Task: estimate the r²SCAN+D3(BJ)-ATM result for monoclinic YAgSe2 (space group C2/m).
Answer: mean high-frequency relative permittivity 6.955 and n_avg (long-wavelength limit, mean over directions) 2.637